Computed values

compound & symmetry & functional & result \\
\hline
Ca-Ga compound Ca$_3$Ga$_5$ & Cmcm & HSE06 + SOC & Seebeck coefficient along c at zero doping and T = 300 K 12 μV K⁻¹ \\
FeNi2Pd8 & C2/m & r2SCAN meta-GGA & principal EFG component V$_{zz}$ at the Fe site -1.89 ×10²¹ V/m²; (V$_{xx}$ − V$_{yy}$)/V$_{zz}$ at the Fe site 0.99; principal EFG component V$_{zz}$ at the Ni site 1.86 ×10²¹ V/m²; (V$_{xx}$ − V$_{yy}$)/V$_{zz}$ at the Ni site 0.01; Ni quadrupolar coupling magnitude 7.28 MHz; highest Ni NQR frequency 3.64 MHz \\